Calculated properties

P on In's site near the interface of Al2O3 on In-terminated InP(001), 0.9 Å into the InP from interface 1, the upper cation-terminated (001) face of InP against Al2O3, at a site bonded to 2 O + 2 P; HSE06 (remark: one site in one model); net spin moment (charge state +2): 0.00 μB; length of the P atom's shortest bond, to O (charge state +2): 1.515 Å; intrinsic atomic orbital (IAO) charge of the P atom (charge state +2): 1.48 e
2H-AlN, S substituting for N adjacent to B substituting for Al, charge 0, spin 1/2, about Cs symmetry, nucleus: Al with 4 N at 1.88 to 1.92 Å, 2.49 Å from the atom with the most spin, mean of 2 alike; HSE06 (remark: this charge is never the stable one; the isotropic part lacks core polarization); isotropic ²⁷Al hyperfine coupling a: -10.1 MHz; axial ²⁷Al hyperfine coupling b (A∥ = a + 2b): 5.44 MHz
H in place of one Cu atom in the top plane of the Cu(110) surface, H sits at the side of the vacancy, whose formation is included; rev-vdW-DF2 (remark: this method missed its lab check on pure metals; metastable, as the impurity lies lower away from the site); substitution energy (H taken from gaseous ½ H2, Cu returned to solid Cu): 0.18 eV; segregation energy (from the like site 3.7 Å deep, negative if this site is favored): -1.13 eV
Si(100) slab with HBr uptake of 6.8 molecules per square nanometre, built from the bare p(2×2) surface with buckled dimers, removal of one surface atom as SiBr3(g), 1.18 nm^2 surface supercell; RPBE//r2SCAN+rVV10 (remark: not checked against measurements; a rebuilt layer, which a real surface needn't reach; an upper bound); removal energy (at the easiest site found, with any ligands taken from the surface): 1.85 eV
interstitial O atom in the vicinity of the a-HfO₂/a-InGaZnO₄ interface, d = 0.8 Å from interface 2 (a-HfO₂ side), Hf_1In_1O_1 neighbour shell at q = 0, Hf_3In_1 at q = -2; HSE06 (remark: one site in one model; a metastable level; this method missed its lab check); transition level above valence band of amorphous InGaZnO4 (0/-1): 2.42 eV; transition level below conduction band of amorphous InGaZnO4 (0/-1): 0.20 eV; transition level above valence band of amorphous HfO2 (0/-1): 1.92 eV; transition level below conduction band of amorphous HfO2 (0/-1): 3.64 eV
wurtzite GaN in P63mc, P on N's site next to a vacancy of Ga, net spin 0 μB at charge -1 and 1 μB at charge -2; HSE06 (remark: the same atoms are lower as another defect; a lower electronic state was found; such values missed their lab check); emission width at 0 K (hole capture at charge -2): 0.31 eV
a Si dangling bond (backed by three Si) near the interface of HfSiO4 on Si(001), 0.6 Å into the Si from interface 1, the upper (001) face of Si against HfSiO4, total charge 0, reaction: Si• + HF → Si-F + H; HISS (remark: one path at one site in one model; the released atom ends up bonded, not free; the climb out of an intermediate well exceeds this barrier; more than one step, with one saddle converged; not checked against measurements); reverse barrier: 0.55 eV
dangling bond of O3≡Si• type near the SiO₂/Si₀.₇₅Ge₀.₂₅(110) interface (Si₀.₇₅Ge₀.₂₅ strained to Si), 4.3 Å into the amorphous SiO2 from interface 2, total charge 0, reaction: Si-H + HF → Si-F + H2; r²SCAN (remark: one path at one site in one model; the products have a lower arrangement; not checked against measurements); energy of the final state relative to the neutral passivated site alone and HF in the gas: -1.21 eV
regular arsenic-arsenic bond near the interface of Al₂O₃ with the arsenic-terminated (001) face of In₀.₅Ga₀.₅As, 1.2 Å into the In0.5Ga0.5As from interface 1, the upper As-terminated (001) face of In0.5Ga0.5As against Al2O3, total charge 0, reaction: among the atoms of As-As + NH3, a step that breaks As-Al, O-Al and N-H and forms As-H; HISS (remark: one path at one site in one model; the reactants have a lower arrangement; the products have a lower arrangement; not checked against measurements); reaction energy (final less initial state): 0.19 eV
CH₂CHCH₂ on the Al-terminated (10-11) surface of Ni₂Al₃; rev-vdW-DF2; net Bader charge on the adsorbate: -1.88 e; work function change on adsorption (one adsorbate per 1.21 nm²): 0.22 eV; highest harmonic wavenumber of the adsorbate: 2945 cm-1
slab model of the tetragonal HfO₂ (101) surface (P42/nmc, free-standing, 6 cation layers), indexed on a 3.6 × 3.6 × 5.2 Å cell, with 2 H2O taken up on each face, doped with 1 Si for Hf per 45 Å² cell, dopants in the second cation layer at the face with the lower vacuum level before doping; PBEsol on r2SCAN+rVV10 geometries (remark: the same calculation in r2SCAN+rVV10 missed its lab check); segregation energy from the film's middle (negative if favorable): -0.335 eV per Si
aqueous cleavage of the Ge-Ge bond of GeH-Ge at a corner of a ten-atom cage cut from germanium and capped with H, as on a (111) face (a cluster model of germanium) by HF, 3 extra explicit H2O, [etchant] = 1 M, dissociative mechanism; B3LYP-D4/C-PCM (remark: this method missed its lab check; ωB97M-V's barriers for Ge and SiGe are far above those from measured etch rates); Gibbs energy rise at 25 °C (between the two points that set ωB97M-V's barrier): 180.2 kJ/mol
amorphous In-Ga-Zn-O (In:Ga:Zn = 3:1:1), In atom (bonded to 5 O; 3.37 Å from the defect) at interstitial H (charge -1; as H on metal; nearest metals Ga at 1.8 Å, In at 1.9 Å, Zn at 3.0 Å, In at 3.4 Å and In at 3.4 Å); r²SCAN (remark: not checked against measurements; a learned potential made the glass; usually not the lowest form at this charge; without the cell's charged background, about 0.2 eV higher per unit of positive charge; with the core hole its sign may differ); initial-state In 1s binding-energy shift (relative to its element's mean in the defect-free film): -0.03 eV; initial-state In 1s binding-energy shift (relative to the same atom without the defect): -0.23 eV
bimolecular gas-phase abstraction step SiCl₃ + MoO₂F₂ → SiCl₃F + MoO₂F; r2SCAN-D4//ωB97X-D3(BJ) (remark: the same calculation in ωB97M-V missed its lab check on activation energies); activation enthalpy at 298 K (from separated reactants, doublet path): 2.2 kJ/mol
hydroxyl-covered (0001) face of hexagonal La₂O₃ with an areal density of 10.0 OH nm⁻², reaction O-H* + O-AlMe(OiPr)* → (O)2Al(OiPr)* + CH4 (later ligand exchange; following O-H* + AlMe2(OiPr) → O-AlMe(OiPr)* + CH4; the grafted Al is bonded to one O and one OH of the surface), periodic surface cell, 1.20 nm²; ωB97M-V//r2SCAN+rVV10 (remark: not checked against measurements; may be largely strain); reaction energy (to the separated products): 0.15 eV; reaction energy (to the adsorbed products, before desorption): -0.05 eV; desorption energy of the gaseous product: 0.20 eV
zirconium at the Σ9 (221)[1-10] symmetric tilt grain boundary in fcc rhodium, areal solute density 1/0.87 nm⁻²; r²SCAN (remark: not checked against measurements; the host has moments that may be an artifact); free-surface segregation energy from a substitutional site in bulk Rh (negative if bound) (solute left where the cleavage finds it): -0.41 eV
Mo in Im-3m, randomly distributed substitutional Mn on Mo sites, 3.0 for every 100 sites of the host lattice, starting from ferromagnetic order; LDA on PBEsol geometries; density of states at the Fermi level: 0.64 states/(eV atom)
SiF₂I₂ adsorbate on a Mo/Si-terminated (110) slab of tetragonal MoSi₂; detailed balance with unit sticking on r2SCAN+rVV10//rev-vdW-DF2 (remark: the same calculation in rev-vdW-DF2 missed its lab check on binding energies); log10 of the desorption rate constant in s⁻¹ (200 °C): -4.7; log10 of the desorption rate constant in s⁻¹ (300 °C): -0.9; log10 of the desorption rate constant in s⁻¹ (400 °C): 1.7
reaction Cu(dmap)2(g) + [AlI3]2(g) + 3 H2(g) → CuAl2(s) + Hdmap(g) + CH3N(CH3)CH2C(CH3)O(g) + 6 HI(g), Hdmap: 1-dimethylamino-2-propanol, dmap: 1-dimethylamino-2-propoxide; optB88-vdW//rev-vdW-DF2 (remark: this method missed its lab check, putting depositions too far uphill); electronic reaction energy: 5.97 eV; reaction free energy with each gas at 1 bar (200 °C): 3.19 eV; reaction free energy with each gas at 1 bar (300 °C): 2.67 eV; reaction free energy with each gas at 1 bar (400 °C): 2.16 eV
a rearranged form of fluorinated β-Ga2O3(010), with terminal F and bridging F, 1.37 nm² cell; HSE06//r2SCAN+rVV10; highest occupied level of the slab's upper half (relative to vacuum): -9.92 eV; lowest unoccupied level of the slab's upper half (relative to vacuum): -5.34 eV
monoclinic HfO2 in P21/c, F on O's site next to Nb on Hf's site, charge +1, spin 1/2, on the O site with 3 Hf at a mean 2.08 Å, about C1 symmetry, nucleus: F with 2 Hf at 2.13 to 2.25 Å and 1 Nb at 2.22 Å, part of the defect, 2.22 Å from the atom with the most spin; PBEsol on HSE06 geometries (remark: in a test radical the isotropic part was over 25% off the all-electron value); isotropic ¹⁹F hyperfine coupling a: -0.82 MHz; axial ¹⁹F hyperfine coupling b (A∥ = a + 2b): 24.2 MHz
monoclinic ZrO₂ in P2₁/c, Pd substituting for Zr, charge +2, spin 1, about C1 symmetry, nucleus: O with 3 Zr at 2.03 to 2.22 Å, 2.72 Å from the atom with the most spin; r2SCAN on HSE06 geometries (remark: a lower, rearranged state exists; in a test radical the isotropic part was over 25% off the all-electron value); isotropic ¹⁷O hyperfine coupling a: -7.29 MHz; axial ¹⁷O hyperfine coupling b (A∥ = a + 2b): -6.35 MHz
reaction Ti(CH3)2(NH3)Cp2* → Ti(CH3)(NH3)Cp2* + CH3* on N/Ti-terminated TiN(100); rev-vdW-DF2; Ti-C distance in the transition state (breaking bond): 2.51 Å; magnitude of the transition state's imaginary frequency (rigid slab): 365 cm-1; net Bader charge on the adsorbate in the transition state: -0.53 e; zero-point correction to the forward barrier: -0.06 eV
Mo₃Si in Pm-3n, In solute, Δμi ≤ 0 and vacancy E_f ≥ 0 as the only bounds on the rich limits, no limits from other compounds; PBEsol on r2SCAN geometries (remark: not checked against measurements); equilibrium activation energy of diffusion as an interstitial, from its most stable site (Mo-rich): 9.87 eV; equilibrium activation energy of diffusion as an interstitial, from its most stable site (Si-rich): 8.39 eV
amorphous Ga-Zn-O with Ga:Zn = 5:1, O atom (bonded to 2 Ga and 1 Zn; 1.61 Å from the defect) at interstitial H (charge -1; as a hydroxyl; nearest metals Ga at 2.4 Å, Ga at 2.5 Å, Ga at 2.5 Å, Ga at 2.6 Å and Zn at 2.6 Å); r²SCAN (remark: such values missed their lab check; a learned potential made the glass; metals trap two of the electrons; includes a lasting rearrangement of the glass); quadrupole coupling C_Q of ¹⁷O: 4.17 MHz; field-gradient asymmetry η: 0.74
amorphous In-Ga-Zn-O (In:Ga:Zn = 4:1:1), O atom (neighbours In at 2.09 Å (which has 6 O), In at 2.13 Å (6 O), In at 2.13 Å (6 O); 2.45 Å from the defect) at an O vacancy holding one H (charge -1; as H on metal; the missing O was bonded to 4 In; nearest metals In at 1.6 Å, In at 2.0 Å, In at 2.3 Å, In at 2.7 Å and In at 3.8 Å); HSE06 ΔSCF on r2SCAN geometries (remark: not checked against measurements; a learned potential made the glass; it may ionize in a larger cell; metals trap two of the electrons, and in HSE06 such forms are almost never as stable as charge +1; without the cell's charged background, about 0.2 eV higher per unit of positive charge); core-level O 1s binding-energy shift (relative to its element's mean in the defect-free film): -0.83 eV
Ce-doped BaTiO₃ perovskite (1 Ce replacing Ti per 8 f.u.), space group R3m, zero stress, pseudocubic axes with a ≤ b ≤ c; PBEsol (remark: not checked against measurements; the cell is polar, so this may be a frozen ferroelectric's response; includes local shifts around the defects); ionic polarization from formal charges: 26.5 μC/cm²
Ge(111) with a monolayer of H (one on each outermost Ge atom), etch step (*Ge)GeH2Cl + HCl(g) → *GeH + GeH2Cl2(g) (HCl breaking the last Ge-Ge back bond), supercell cross-section 1.25 nm²; r2SCAN+rVV10; zero-point correction to the activation barrier (from the adsorbed state): -0.05 eV; zero-point correction to the transition-state energy (relative to the separated reactants): -0.02 eV; zero-point correction to the adsorption energy before reaction: 0.04 eV; zero-point correction to the reaction energy (from the separated reactants to the separated products): 0.05 eV
bixbyite In₂O₃ in Ia-3, O self-interstitial adjacent to Ga substituting for In, most stable geometry for each charge state; HSE06 (remark: not checked against measurements); transition level above valence band (+1/0): 1.11 eV; pressure coefficient of the transition level's height above the valence band (+1/0): -11 meV/GPa; pressure coefficient of the transition level's depth below the conduction band (+1/0): 48 meV/GPa
zinc-blende GaP in F-43m, Ruᵢ migration, path: the lowest for long-range travel, charge 0; r²SCAN (remark: not checked against measurements); lowest principal value of the saddle's elastic dipole less the ground state's orientation average (positive if it expands the crystal): 1.6 eV; middle principal value of the saddle's elastic dipole less the ground state's orientation average (positive if it expands the crystal): 5.4 eV; highest principal value of the saddle's elastic dipole less the ground state's orientation average (positive if it expands the crystal): 6.6 eV
ZnInGaO₄ in R3m, As substituting for Zn, ordered model, q = +3, n_def = 1×10²⁰ cm⁻³, without phonon-carrier scattering; HSE06 (partly with r2SCAN force constants) + T-matrix and Boltzmann transport (remark: the same calculation in r2SCAN missed its lab check on dopants that give free carriers; the defect's scattering is probably a little low; the real, disordered material conducts heat much less well); mean phonon-defect scattering rate from the force-constant change alone (0.5 THz): 0.10 ns⁻¹; mean phonon-defect scattering rate from the force-constant change alone (1 THz): 2.4 ns⁻¹
GaMe3 adsorbed on bare tetragonal SrTiO3(001), SrO-ended, molecular adsorbate, areal density 0.83 nm⁻²; rev-vdW-DF2//r2SCAN+rVV10 (remark: not checked against measurements; the real surface's reconstruction is left out); adsorption energy (negative if bound): -1.97 eV